Simulation summary

the gas-phase reaction HfCpCl3 + Si(OH)(OSiH3)3 → Hf(OH)Cl3 + Si(OSiH3)3(cyclo[CHCHCHCHCH]) (second reactant: a molecular model of a lone silanol; surface modeled: silica) was studied in ωB97X-D3(BJ), where its internuclear separation of the reacting Hf–C bond in the first reactant equals 2.47 Å, its Mayer bond order (MBO) of the reactive Hf–C bond in the first reactant equals 1.82, its atomic charge of Hf in the first reactant from Hirshfeld population analysis equals 0.56 e, its Si–O bond length (reacting bond, second reactant) equals 1.63 Å, its Mayer bond order (MBO) of the reactive Si–O bond in the second reactant equals 1.34 and its Hirshfeld stockholder charge on the Si atom where the second reactant reacts equals 0.61 e.
the transition state of the gas-phase reaction Hf(CH3)2Cp2 + HOSiH2OSiH2OH → Hf(OSiH2OSiH2OH)(CH3)2Cp + CpH (singlet path, step 1 of 2; path: direct proton transfer from the second OH; second reactant: a molecular model of a pair of neighbouring silanols; surface modeled: silica) was studied in ωB97X-D3(BJ), where its d(Hf–C) for the bond broken by the reaction equals 3.07 Å, its Hf-C MBO (bond broken on reaction) equals 0.50, its H-O distance (shorter bond that the reaction breaks) equals 0.98 Å, its H-O Mayer bond order (shorter bond that the reaction breaks) equals 0.82, its H-O distance (longer bond that the reaction breaks) equals 1.23 Å and its H-O Mayer bond order (longer bond that the reaction breaks) equals 0.35.
Within ωB97X-D3(BJ), the transition state of the gas-phase reaction Hf(N(CH3)2)3Cp + cyclo[NHSiH2NHSiH2] → Hf(NHSiH2NHSiH2(cyclo[CHCHCHCHCH]))(N(CH3)2)3 (singlet path; second reactant: a molecular model of a silazane ring of two Si; surface modeled: silicon nitride) (remark: another of the model's groups binds in the highest saddle, which may lie too low) is found to have a bond-breaking Hf···C distance of 2.71 Å, a breaking-bond Hf-C MBO of 0.45, a bond-breaking Si···N distance of 1.86 Å, a breaking-bond Si-N MBO of 0.78, a forming Hf–N bond length of 2.25 Å and a BO_Mayer(Hf–N) of the forming bond of 0.53.
the gas-phase ligand exchange Hf(N(CH3)2)4 + Zn(C2H5)2 → Hf(N(CH3)2)3(C2H5) + Zn(N(CH3)2)(C2H5) was studied in ωB97X-D3(BJ), where its newly formed Hf–C bond distance in product 1 equals 2.26 Å, its Mayer's bond order for the new hafnium-carbon bond in the first-listed product equals 0.99, its Hirshfeld charge of Hf in the first product equals 0.68 e, its distance between the newly bonded Zn and N atoms in the second product equals 1.82 Å, its MBO(Zn–N) for the new bond in the second product equals 0.98 and its partial atomic charge of zinc in the second product (Hirshfeld method) equals 0.50 e.
the reactant complex of the gas-phase reaction HfCp2Cl2 + cyclo[OSiH2OSiH2OSiH2] → Hf(OSiH2OSiH2OSiH2(cyclo[CHCHCHCHCH]))CpCl2 (singlet; second reactant: a molecular model of a siloxane ring of three Si; surface modeled: silica) was studied in ωB97X-D3(BJ), where its d(Hf–C) for the bond broken by the reaction equals 2.49 Å, its Hf-C MBO (bond broken on reaction) equals 1.85, its d(Si–O) for the bond broken by the reaction equals 1.64 Å, its Si-O MBO (bond broken on reaction) equals 1.13, its separation of the hafnium and oxygen atoms between which the reaction forms a bond equals 4.83 Å and its MBO of the Hf–O bond that forms in the reaction equals 0.00.